r2SCAN+rVV10 predicts that spinel Dy2CdS4 has a DOS effective mass md* of the conduction band of 0.26 m0, a 300 K effective density of conduction-band states NC of 3.3e+18 cm⁻³, a gap to the next-higher conduction band of 1.11 eV, a hole mass of 1.0 m0, a m*_DOS,h of 2.6 m0 and a valence-band effective DOS at 300 K of 1e+20 cm⁻³.
r2SCAN predicts that triclinic K3NS2O6·H2O (space group P-1) has a DOS effective mass md* of the conduction band of 0.54 m0, a 300 K effective density of conduction-band states NC of 1e+19 cm⁻³, a gap to the next-higher conduction band of 1.71 eV, a hole mass of 24 m0, a m*_DOS,h of 17 m0 and a valence-band effective DOS at 300 K of 1.7e+21 cm⁻³.
r2SCAN gives B8 BeSe a DOS effective mass md* of the conduction band of 0.62 m0, a 300 K effective density of conduction-band states NC of 1.2e+19 cm⁻³, a hole mass of 0.43 m0, a m*_DOS,h of 1.0 m0, a valence-band effective DOS at 300 K of 2.7e+19 cm⁻³ and a splitting of the top two valence bands of 0.30 eV.
r2SCAN+rVV10 predicts that trigonal CsYSnBr6 (space group P312) has a DOS effective mass md* of the conduction band of 2.6 m0, a 300 K effective density of conduction-band states NC of 1.1e+20 cm⁻³, a gap to the next-higher conduction band of 0.15 eV, a hole mass of 5.8 m0, a m*_DOS,h of 6.4 m0 and a valence-band effective DOS at 300 K of 4e+20 cm⁻³.
r2SCAN gives orthorhombic LiMg2ReN4 (space group Pmn2_1) a DOS effective mass md* of the conduction band of 4.6 m0, a 300 K effective density of conduction-band states NC of 2.5e+20 cm⁻³, a gap to the next-higher conduction band of 0.00 eV, a hole mass of 3.0 m0, a m*_DOS,h of 6.6 m0 and a valence-band effective DOS at 300 K of 4.2e+20 cm⁻³.
r2SCAN+rVV10 gives orthorhombic Fr2NiVS4 (space group Fddd) a DOS effective mass md* of the conduction band of 11 m0, a 300 K effective density of conduction-band states NC of 8.6e+20 cm⁻³, an energy separation to the next conduction band of the same spin of 0.00 eV, a hole mass of 4.0 m0, a m*_DOS,h of 5.9 m0 and a valence-band effective DOS at 300 K of 3.6e+20 cm⁻³.
r2SCAN+rVV10 gives triclinic C19H13ClN2O2 (space group P-1) a DOS effective mass md* of the conduction band of 6.6 m0, a 300 K effective density of conduction-band states NC of 4.3e+20 cm⁻³, a gap to the next-higher conduction band of 0.16 eV, a hole mass of 22 m0, a m*_DOS,h of 9.0 m0 and a valence-band effective DOS at 300 K of 6.8e+20 cm⁻³.
r2SCAN+rVV10 predicts that C12H17BrO2 (space group P-1) has a DOS effective mass md* of the conduction band of 12 m0, a 300 K effective density of conduction-band states NC of 9.8e+20 cm⁻³, a gap to the next-higher conduction band of 0.04 eV, a hole mass of 38 m0, a m*_DOS,h of 11 m0 and a valence-band effective DOS at 300 K of 9.7e+20 cm⁻³.
r2SCAN+U+rVV10 gives trigonal FeZrI6 (space group P-31m) a DOS effective mass md* of the conduction band of 5.7 m0, a 300 K effective density of conduction-band states NC of 3.4e+20 cm⁻³, an energy separation to the next conduction band of the same spin of 0.00 eV, a hole mass of 1.3 m0, a m*_DOS,h of 1.9 m0 and a valence-band effective DOS at 300 K of 6.5e+19 cm⁻³.
r2SCAN+rVV10 predicts that orthorhombic C14H16CuN6S2 (space group Cmc2_1) has a DOS effective mass md* of the conduction band of 9.2 m0, a 300 K effective density of conduction-band states NC of 7e+20 cm⁻³, an energy separation to the next conduction band of the same spin of 0.00 eV, a separation between the spin-up and spin-down conduction band minima of 1.84 eV, a hole mass of 2.9 m0 and a m*_DOS,h of 1.9 m0.
r2SCAN+rVV10 gives monoclinic Tl2Tb2HfSe6 (space group C2/m) a DOS effective mass md* of the conduction band of 1.3 m0, a 300 K effective density of conduction-band states NC of 3.9e+19 cm⁻³, a gap to the next-higher conduction band of 0.15 eV, a hole mass of 0.44 m0, a m*_DOS,h of 0.51 m0 and a valence-band effective DOS at 300 K of 9.2e+18 cm⁻³.
r2SCAN predicts that SrO2 (space group I4/mmm) has a DOS effective mass md* of the conduction band of 0.70 m0, a 300 K effective density of conduction-band states NC of 1.5e+19 cm⁻³, a gap to the next-higher conduction band of 0.43 eV, a hole mass of 2.7 m0, a m*_DOS,h of 5.9 m0 and a valence-band effective DOS at 300 K of 3.6e+20 cm⁻³.